DFT results

PBEsol on HSE06 geometries gives a substitutional Au impurity at the Ga site (Au_Ga) in cubic GaAs (charge 0, spin 1, about C3v symmetry, nucleus: As with 4 Ga at 2.45 Å, 6.26 Å from the atom with the most spin, mean of 3 alike) (remark: the ground state is unsure; sensitive to the k-mesh; the isotropic part lacks core polarization; in a test radical the isotropic part was over 25% off the all-electron value) a Fermi contact hyperfine constant of ⁷⁵As of 4.92 MHz and a ⁷⁵As anisotropic hyperfine constant b (A∥ = a + 2b) of 4.05 MHz. PBEsol on HSE06 geometries predicts that a F–As defect pair (F_N–As_N) in wurtzite GaN [P6_3mc] (charge +1, spin 1/2, about C1 symmetry, nucleus: As with 4 Ga at 2.27 to 2.31 Å, part of the defect, 2.28 Å from the atom with the most spin) (remark: this charge is never the stable one; the isotropic part lacks core polarization; in a test radical the isotropic part was over 25% off the all-electron value) has a Fermi contact hyperfine constant of ⁷⁵As of 27.4 MHz and a ⁷⁵As anisotropic hyperfine constant b (A∥ = a + 2b) of 11.6 MHz.